CaZn2F6 [C2/m]; r²SCAN; Zn quadrupolar coupling magnitude 6.82 MHz; highest Zn NQR frequency 1.81 MHz
TlSbF4 [P21/c]; r²SCAN; energy separation between the two highest valence bands 0.14 eV
Ca2BiSbO6 [P21/m]; r2SCAN with spin–orbit coupling; magnitude of the valence-band spin splitting 0.00 meV; linear spin-splitting coefficient for holes 0.00 eV Å; energy separation of the spin-split conduction bands 0.00 meV; spin-splitting coefficient α for conduction electrons 0.00 eV Å
SrGaAl [P-6m2]; r²SCAN; plasma energy ħω_p 3.74 eV; rms electron group velocity at E_F 5.79 ×10⁵ m/s; ρλ 21.5 ×10⁻¹⁶ Ω m²; min. plasma freq. 2.67 eV; maximum plasma energy ħω_p 4.18 eV; ρλ product along the best axis 17.6 ×10⁻¹⁶ Ω m²
Tl2ZnGeCl6 [R-3]; r2SCAN+rVV10; electron DOS mass m_de 0.76 m₀; N_c at 300 K 1.7e+19 cm^-3; energy of the next conduction band above the lowest one 1.64 eV; effective mass of holes 0.87 m₀; m*_DOS,h 2.3 m₀; valence-band effective DOS at 300 K 8.7e+19 cm^-3
Rb8IBr4Cl3 [R-3m]; r2SCAN+rVV10; V/N 39.4 Å³ per atom
Sr2Ni3IrSb4 [P-4m2]; r²SCAN; V_zz(Sr) -0.85 ×10²¹ V/m²; quadrupole asymmetry parameter for strontium 0.80; Sr quadrupolar coupling magnitude 6.30 MHz; highest Sr NQR frequency 0.993 MHz
Na3Li3HgCl8 [R-3m]; r2SCAN shifted to the HSE06 gap; ordinary-ray index of refraction at a wavelength of 589 nm 1.76; n_c(589 nm) 1.74
FeIn2SbO7 [Imma]; r2SCAN+U; V_zz(Fe) 6.29 ×10²¹ V/m²; quadrupole asymmetry parameter for iron 0.23; V_zz(Sb) 9.82 ×10²¹ V/m²; quadrupole asymmetry parameter for antimony 0.34; Sb quadrupolar coupling magnitude 129 MHz; highest Sb NQR frequency 37.9 MHz
Ni4Au [I4/m]; r²SCAN; Ni local moment 0.78 Bohr magnetons; Au local moment 0.05 Bohr magnetons
Ra3Tc2O7 [I4/mmm]; r²SCAN; ΔE_f -2.39 eV/atom
Ba7La [Fm-3m]; r²SCAN; shear elastic modulus 4.1 GPa; Young's modulus 10.8 GPa; Poisson's ratio σ 0.31; ρ 3.71 g/cm³; hydrostatic bulk modulus 9.4 GPa; universal anisotropy index A^U 13